DFT results

Compound & Symmetry & System & Method & Remark & E$_f$ [eV atom⁻¹] & measured \\
\hline
monoclinic SnTaS$_4$ & P2/m, monoclinic & - & rev-vdW-DF2 & - & -0.82 & - \\
rhombohedral Na$_2$GeTeO$_6$ & R3, rhombohedral & - & rSCAN & doubtful: it includes the strain energy of another functional's geometry & -1.72 & - \\
orthorhombic ReMo$_2$NbS$_8$ & Pmm2, orthorhombic & - & PET-MAD-S 1.6 (machine-learned potential) & doubtful: it includes the strain energy of another functional's geometry & -0.92 & - \\
monoclinic ordered Sn$_{0.5}$Si$_{2.5}$N$_4$ & Pm, monoclinic & - & PET-OMat-S+D3(BJ) (machine-learned potential) & - & -0.95 & - \\
rhombohedral ordered Sn$_{0.5}$Ge$_{0.25}$Si$_{0.25}$ & R3m, rhombohedral & - & RPBE & - & 0.08 & - \\
trigonal Sn$_3$CSi$_{12}$ & P3m1, trigonal & - & DFT (PBEsol) & - & 0.19 & - \\
orthorhombic Mo$_3$V & Cmmm, orthorhombic & - & PET-OMAD-S (machine-learned potential) & - & -0.06 & - \\
Hf2SnGeO8 & Immm & - & DFT (PBE) & - & -2.55 & - \\
Hf2Ti2C3N & R-3m & - & PET-OMat-S (machine-learned potential) & - & -1.14 & - \\
orthorhombic ZnCdMgS$_3$ & C222$_1$, orthorhombic & - & DFT (PBEsol) & - & -0.94 & - \\
tetragonal Ru$_2$CaSrO$_6$ & I-42m, tetragonal & - & DFT (PBEsol) & - & -1.86 & - \\
hexagonal PbHgNi$_2$ & P-6m2, hexagonal & - & DFT (PBEsol) & doubtful: it includes the strain energy of another functional's geometry & 0.03 & - \\
orthorhombic TiHf$_2$C$_3$ & Immm, orthorhombic & - & DFT (PBEsol) & - & -0.94 & - \\
trigonal ordered In$_{0.75}$Al$_{0.25}$N & P3m1, trigonal & - & DFT (PBE) & doubtful: it includes the strain energy of another functional's geometry & -0.19 & - \\
trigonal Ta$_5$ZrC$_6$ & P-3m1, trigonal & - & DFT-LDA & - & -0.74 & - \\
InGaSeTe & P3m1 & - & PBE+D3(BJ) & - & -0.38 & - \\
trigonal ScGe$_2$SbSe$_5$ & P3m1, trigonal & 2D sheet, 1 monolayer & PET-OMAD-S (machine-learned potential) & doubtful: it includes the strain energy of another functional's geometry & -0.62 & - \\
cubic Ni$_4$LuY$_3$Sb$_4$ & P-43m, cubic & - & DFT (PBEsol) & - & -0.93 & - \\
tetragonal Sn$_3$HfO$_8$ & I-42m, tetragonal & - & DFT (PBE) & - & -1.95 & - \\
tetragonal BiIn$_3$Pd$_4$Au$_8$ & I4/mmm, tetragonal & - & PET-MAD-S 1.6 (machine-learned potential) & - & -0.23 & - \\
tetragonal NiCo$_3$ & P4/mmm, tetragonal & - & DFT (PBEsol) & - & 0.01 & - \\
chalcopyrite ZGP & - & - & PET-OMat-S+D3(BJ) (machine-learned potential) & - & -0.20 & formation enthalpy -96.7 kJ/mol \\
InGaAlN3 & P3m1 & - & DFT-LDA & doubtful: it includes the strain energy of another functional's geometry & -0.82 & - \\
monoclinic SnTiS$_2$Se$_2$ & P2/m, monoclinic & 2D sheet, 1 monolayer & PBE+D3(BJ) & - & -0.68 & - \\